Computed values

A C atom (bonded to 2 H and 2 C) of intact adsorbed Si(nPr)Cl3 on anatase TiO₂(001) hydroxylated to 4.7 terminal OH groups/nm² (0.78 nm⁻² coverage) was studied in r²SCAN+rVV10 (remark: the real surface's full reconstruction is left out), where its C–H bond length equals 1.09 Å, its smallest bond length d(C–C) equals 1.52 Å, its length of the longest carbon–carbon bond equals 1.53 Å and its height z (z = 0 at the top heavy atom of the adsorbate-free surface) equals 2.0 Å.

Interstitial O paired with interstitial O in hafnium oxide (space group Pca2₁) (charge +1, spin 1/2, about C1 symmetry, nucleus: O with 1 O at 1.43 Å and 3 Hf at 2.08 to 2.73 Å, part of the defect, 3.19 Å from the atom with the most spin) was studied in HSE (remark: this charge is never the stable one; the electron may be partly the host's own), where its isotropic ¹⁷O hyperfine constant A_iso equals -4.10 MHz, its ¹⁷O anisotropic hfi parameter (A∥ − a)/2 equals -5.55 MHz, its C_Q(¹⁷O) equals -17.3 MHz, its EFG asymmetry parameter η equals 0.21, its site spin magnetisation (Voronoi-cell integration) equals 0.028 electrons and its PAW-sphere s spin population of the atom equals 0.001 electrons.

Within r²SCAN, the bound Ar–vacancy pair, with the vacancy on the Ir site, in iridium monosilicide (space group Pnma) (Ar with 1 Ir and 5 Si neighbors, host Si shifted to off-lattice positions) (remark: rough, from a coarse k-mesh) is found to have a defect relaxation volume of 12.4 Å3.

Interstitial Cl diffusion in ruthenium dioxide (space group P4₂/mnm) (Cl on the O site with that atom kicked out in the ground state, along the fastest diffusion direction, [001], at 1 bar Cl₂, assuming a dilute solution and no compound formation) was studied in r²SCAN+rVV10 + harmonic transition-state theory on rescaled r²SCAN geometries and vibrations (remark: not checked against measurements; run without spin, though r2SCAN would give the crystal moments; one saddle of the network is mostly a move of host atoms, with an assumed prefactor; an unconverged hop may be higher; reaching this path from the most stable site may cost more), where its log10 P (permeability in atoms/m/s, T = 100 °C) equals -62.6, its log10 P (permeability in atoms/m/s, T = 400 °C) equals -27.0 and its log10 P (permeability in atoms/m/s, T = 800 °C) equals -10.4.

Within r²SCAN, a Zn atom (bonded to 4 O; 2.85 Å from the defect) at interstitial H (charge -1; as a hydroxyl; nearest metals Ga at 2.5 Å, Ga at 2.7 Å, In at 2.7 Å, In at 2.7 Å and Zn at 2.8 Å) in a-InGaZnO (In:Ga:Zn = 1:4:1) (remark: such values missed their lab check; a learned potential made the glass; metals trap two of the electrons, and in HSE06 such forms are almost never as stable as charge +1; includes a lasting rearrangement of the glass) is found to have a zinc-67 quadrupolar coupling C_Q of 27.1 MHz and an EFG asymmetry parameter η of 0.82.

Within HSE, substitutional Re on the Ti site in tetragonal lead titanate (space group P4mm) is found to have a Re–O nearest-neighbour bond length for charge +3 of 1.72 Å, a Re off-site displacement, q = +3 of 0.24 Å, a Re–O nearest-neighbour bond length for charge +2 of 1.70 Å, a Re off-site displacement, q = +2 of 0.22 Å, a Re–O nearest-neighbour bond length for charge +1 of 1.78 Å and a Re off-site displacement, q = +1 of 0.26 Å.

SiI2OCH(CH2N(CH3)2)(CH3) adsorbed on Ni/Si-terminated NiSi(010) (axes b < a < c) was studied in rev-vdW-DF2 (remark: the surface itself rearranges), where its Bader charge on the adsorbate (net) equals -0.37 e, its work function change upon adsorption at one adsorbate per 1.73 nm² equals -1.01 eV and its highest harmonic vibrational frequency of the adsorbate equals 3049 cm^-1.

The reaction B-O + HBr → B-Br + H-O of one molecule with one B-O bond in BPSG with an atomic ratio B:P:Si = 3:2:14 (modeled as Si₂₈B₆P₄O₇₅) (reactant state with the molecule adjacent to one representative 1.36 Å bond, target B linked to 3 O, leaving-group O linked to 1 B and 1 Si at 137° to that bond) was studied in r²SCAN+rVV10 (remark: the glass is a bond-switching model), where its d(B–O) between the attacked and leaving atoms equals 1.35 Å, its B–Br_mol distance at the attacked B equals 3.65 Å, its distance between the attacking molecule's bromine and the transferring hydrogen equals 1.45 Å and its d(O_leaving–H_transferred) equals 3.51 Å.

The reaction Si-O + CH3OH → Si-OCH3 + H-O of one molecule with one Si-O bond in amorphous silicon oxycarbide with 9% C and no H (modelled as Si42C10O64) (at one 1.67 Å bond picked for a low transition state, with the attacked Si bonded to 4 O, and the leaving O to 2 Si at an angle of 158° to the bond) was studied in r²SCAN on r²SCAN+rVV10 geometries (remark: not checked against measurements; the glass is a bond-switching model; other bonds change too), where its initial-state energy (molecule next to the bond) referenced to the free gas and the bare glass equals -0.81 eV.

N at an interstitial site in ordered Mg₀.₁₂₅Zn₀.₈₇₅Se (space group F-43m) (ordered alloy) was studied in HSE, where its N–Se nearest-neighbour bond length for charge +1 equals 1.72 Å, its N–Se nearest-neighbour bond length for charge 0 equals 1.83 Å and its N–Zn nearest-neighbour bond length for charge -1 equals 1.92 Å.

An O atom (bonded to 4 Zn at 1.85 to 2.03 Å) in a-InGaZnO (In:Ga:Zn = 2:1:3) (no defects, quench #5) was studied in r²SCAN (remark: such values missed their lab check; a learned potential made the glass; the sign means little, as η is near 1), where its ¹⁷O QCC (C_Q) equals 1.85 MHz and its EFG asymmetry parameter η equals 0.91.

Within r²SCAN, interstitial hydrogen in amorphous indium tin zinc oxide (In:Sn:Zn = 1:1:1) (simulation cell of 150 atoms, sample ID 1) (remark: a learned potential made the glass; the activation energy is too high, to judge by measurements on In-Ga-Zn oxides) is found to have a percolation threshold energy for long-range hopping above the most stable site, charge state +1 of 1.58 eV.

A surface F atom (bonded to Si of the adsorbate; 0.1 Å below the adsorbate-free surface's top heavy atom) beside reacted trisilylamine (split into FH8NSi3 (with F from the slab, with no bond to the surface) and H (on Si)) on Si(100)-(2×1), with one F on each dimer atom (coverage 0.85 per nm²) was studied in r²SCAN on r²SCAN+rVV10 geometries (remark: other products may be lower), where its Bader atomic charge q(F) in the electronic ground state equals -0.87 e and its q_Bader(F) with the core hole (hole charge included) equals -0.05 e.

diffusion of the pair of substitutional Ru and a vacancy on Al sites along the Σ5 (310)[001] symmetric tilt grain boundary in CsCl-type RhAl was studied in GGA-PBEsol (remark: not checked against measurements; not relaxed in its magnetic state), where its [001] migration barrier equals 0.73 eV.

the reaction Si(CH3)3(OC(CH3)(CHC(CH3)(O)))* → acac* + Si(CH3)3* on Ni(111) (acac: acetylacetonate) was studied in harmonic transition-state theory on RPBE//rev-vdW-DF2 (remark: the reactant is unbound in this method, so this means little), where its log10 of the forward rate constant in s⁻¹ at 200 °C equals -3.0, its log10 of the forward rate constant in s⁻¹ at 300 °C equals -0.3 and its log10 of the forward rate constant in s⁻¹ at 400 °C equals 1.6.

Within optB88-vdW//rev-vdW-DF2, the reaction CNH2* → CNH* + H* on Pt(111) (remark: the same calculation in rev-vdW-DF2 missed its lab check) is found to have an E_a from the adsorbed reactant of 1.50 eV.